Computed values

| Compound | Case | Method | Remark | Result |
|---|---|---|---|---|
| pristine Ru(0001) | surface Ru atom (bonded to H and 9 Ru; level with the adsorbate-free surface's top heavy atom; one of 3 alike) beside the adsorbed product of the step N2H4 → NHNH2* + H* (N2H4 dissociates at a bond to H), coverage = 0.99/nm2 | PBEsol ΔSCF on r2SCAN+rVV10 geometries | the product may have lower forms | Ru 3d5/2 BE (vs. E_F, one-point calibration to experiment) 279.70 eV; Ru 3d5/2 binding energy shift relative to the substrate peak -0.29 eV |
| bare RuAl(110) | surface Ru atom (bonded to 6 Al and 4 Ru, and to F of the adsorbate; 0.1 Å above the adsorbate-free surface's top heavy atom) beside intact adsorbed CF3, coverage 1.00 per nm² | PBEsol ΔSCF on r2SCAN+rVV10 geometries | its lab check passed, but had no case like this; its calibration, in a metal, may not carry over; at best metastable, as a reacted form is lower | Ru 3d5/2 BE (vs. E_F, one-point calibration to experiment) 278.63 eV |